Simulation summary

compound  space group  method  remark  ΔHf [eV atom⁻¹]  expt.
Cu3BiTe4  P-43m  MACE-MPA-0 (machine-learned potential)  -  -0.1  -
Ti2ZrSiGe5  C2  r2SCAN meta-GGA  -  -0.4  -
MnFe2Pt9  P4/mmm  r2SCAN meta-GGA  not the ground state  -0.4  -
Pb2CdSnSe4  Cmmm  DFT (PBEsol)  -  -0.5  -
ZrScRu  Pmmm  r²SCAN-L  -  -0.4  -
CoPtNi2Cu4  I4mm  MS-B86bl  doubtful: it includes the strain energy of another functional's geometry  0.0  -
TaW2  Cmmm  r2SCAN meta-GGA  -  -0.1  -
AuZn2Ag  P4/mmm  DFT-LDA  doubtful: it includes the strain energy of another functional's geometry  -0.2  -
Sr4OSe3  P4/mmm  SevenNet-0 (machine-learned potential)  -  -2.1  -
NbMoSeTe3  P-6m2  revTPSS  doubtful: it includes the strain energy of another functional's geometry  -0.5  -
CdS (cadmium(II) sulfide)  P3m1  DFT (PBEsol)  -  -0.6  CdS (P63mc): formation enthalpy -144 kJ/mol (298 K)
PtPd2Al  P4/mmm  r2SCAN meta-GGA  -  -0.7  -
CaCuOSe  P4/nmm  MS-B86bl  -  -1.0  -
Sr2Al3GaSe8  Pm  N12  -  -1.1  -
CaAu5Si2  Immm  r2SCAN meta-GGA  -  -0.3  -
CsKTl2Pb2  P4mm  HSE06 hybrid DFT  doubtful: it includes the strain energy of another functional's geometry  -0.2  -